r²SCAN gives monoclinic MgGa2V3O8 in C2/m an enthalpy of formation of -2.50 eV/atom.
r2SCAN+rVV10 predicts that a randomly substituted solid solution of PbxFe1−xS (x = 0.75) in Fm-3m (remark: The cell didn't keep the structure that is given, since its atoms lie 0.40 Å (rms) from their sites and it was strained by 4%, so its values are those of a distorted form) has an enthalpy of formation of -0.54 eV/atom.
r²SCAN predicts that a random alloy of Cd0.733Mg0.267CN2 in R-3m has an enthalpy of formation of -0.21 eV/atom.
r²SCAN predicts that a randomly substituted solid solution of SrxBa1−xTiO3 (x = 0.095) in Pm-3m (remark: The cell didn't keep the structure that is given, since the atoms of one kind of site moved 0.14 Å together, so its values are those of a distorted form) has an enthalpy of formation of -3.41 eV/atom.
r²SCAN gives rhombohedral Hf3Co8Cu in R3m an enthalpy of formation of -0.20 eV/atom.
r2SCAN+rVV10 predicts that stannite-type Cu2CdSnTe4 has an enthalpy of formation of -0.24 eV/atom.
r²SCAN predicts that a random alloy of Nb0.75Hf2.25Si2 in P4/mbm has an enthalpy of formation of -0.83 eV/atom.
r²SCAN gives a randomly substituted solid solution of Lu2TiSnO7 in Fd-3m an enthalpy of formation of -3.19 eV/atom.
r²SCAN predicts that Mg3TeO6 in R-3 has an enthalpy of formation of -2.34 eV/atom.
r2SCAN+U predicts that triclinic Ba3Mo2O2(PO4)4 in P-1 has an enthalpy of formation of -2.76 eV/atom.
r²SCAN gives cubic SrHfO3 an enthalpy of formation of -3.61 eV/atom. Experiment gives SrHfO3 (monoclinic) a formation enthalpy of -1783.6 kJ/mol (298 K).
r²SCAN gives tetragonal Ta5Ge3 in I4/mcm an enthalpy of formation of -0.40 eV/atom.
r²SCAN predicts that hexagonal GdInO3 has an enthalpy of formation of -2.79 eV/atom.
r2SCAN+rVV10 predicts that hexagonal BiSeBr in P63mc has an enthalpy of formation of -0.63 eV/atom.
r²SCAN predicts that hexagonal ZnS in P63mc has an enthalpy of formation of -0.98 eV/atom. In experiments on ZnS (zinc blende, F-43m), the formation enthalpy is -203 kJ/mol (298 K).
r²SCAN gives tetragonal ZrMn4Al8 in I4/mmm an enthalpy of formation of -0.34 eV/atom.
r²SCAN gives a randomly substituted solid solution of Cu2Cd0.875Zn0.125GeS4 in Pmn21 an enthalpy of formation of -0.52 eV/atom.
r2SCAN+rVV10 predicts that GaGeCl in Cmcm has an enthalpy of formation of -0.61 eV/atom.
r2SCAN+U gives a randomly substituted solid solution of VxGe1−xO2 (x = 0.75) in Pmma an enthalpy of formation of -2.32 eV/atom.
r²SCAN gives cubic ZrTe3O8 in Ia-3 an enthalpy of formation of -1.75 eV/atom.
r²SCAN predicts that a random alloy of V1.5Cr1.5S4 in C2/m has an enthalpy of formation of -1.15 eV/atom.
r²SCAN predicts that a randomly substituted solid solution of (ScxIn1−x)2Si2O7 (x = 0.35) in C2/m has an enthalpy of formation of -2.83 eV/atom.
r2SCAN+rVV10 predicts that monoclinic NbPt2Se3 in P21/m has an enthalpy of formation of -0.51 eV/atom.
r2SCAN+rVV10 predicts that a randomly substituted solid solution of GexRu1−xTe (x = 0.867) in R3m has an enthalpy of formation of 0.02 eV/atom.
r²SCAN predicts that a randomly substituted solid solution of Cu2Cd0.75Co0.25SnS4 in I-42m has an enthalpy of formation of -0.51 eV/atom.
r2SCAN+rVV10 predicts that monoclinic CuNiTe in C2/m has an enthalpy of formation of -0.06 eV/atom.
r²SCAN gives orthorhombic La3InS6 in P21212 an enthalpy of formation of -2.09 eV/atom.
r²SCAN predicts that a randomly substituted solid solution of BeTe1−xSex (x = 0.108) in F-43m has an enthalpy of formation of -0.50 eV/atom.
r2SCAN+rVV10 predicts that BaSr2Al2 in Cmc21 has an enthalpy of formation of -0.16 eV/atom.
r²SCAN gives a randomly substituted solid solution of Ti2GaC0.75N0.25 in P63/mmc an enthalpy of formation of -0.98 eV/atom.
r²SCAN predicts that orthorhombic Ca2ZrO4 in Pbam has an enthalpy of formation of -3.49 eV/atom.
r2SCAN+rVV10 gives monoclinic CdTeAt in C2/m an enthalpy of formation of -0.40 eV/atom.